Calculated properties

Ag₃As₂Ca₃P in P6̄2m / RPBE / cell volume per atom: 22.3 Å³/atom